DFT results

reaction AlH(N(CH3)2)2* → Al(N(CH3)2)2* + H* on Al-terminated Ni2Al3(10-11) | r²SCAN+rVV10//rev-vdW-DF2 (remark: the same calculation in rev-vdW-DF2 missed its lab check) | E$_a$ from the adsorbed reactant: 1.01 eV | saddle-point energy with respect to the gaseous reactant: -2.43 eV
CH$_3$NCH$_2$/TaSi$_2$(10$\bar{1}$2) (Si-terminated, Si precoverage 11.8 nm⁻²), slab cell with a surface area of 1.53 nm² | RPBE//rev-vdW-DF2 (remark: the same calculation in rev-vdW-DF2 missed its lab check on clean surfaces) | chemisorption or physisorption energy (negative if bound): -1.29 eV | adsorption energy relative to that on the clean surface (positive = destabilized): -0.34 eV
bilayer of HfSSe (S-Hf-Se from the bottom) midway between AbC AbC and AbC BcA stacking, stacking sequence read from the bottom up, capital letters denote anions | LDA (remark: not checked against measurements) | bilayer energy minus that of the AbC AbC stacking sequence: 33.36 meV per unit cell | distance from the top atomic plane of the lower layer to the bottom atomic plane of the upper layer: 3.023 Å | ΔV (top vacuum − bottom vacuum): -108.3 mV
the aqueous equilibrium [Fe(C2H3O2)(H2O)5]⁺ + C2H3O2⁻ ⇌ [Fe(C2H3O2)2(H2O)4] + H2O, ligand, in any protonation state: acetate | LC-ωPBE-D3(BJ)/SMD//B3LYP-D4 with no outer waters (remark: the same calculation in ωB97M-V/SMD missed its lab check; the method's mean absolute error on like measurements is 10.4 log units) | log10 of the stability constant at 25 °C: 5.3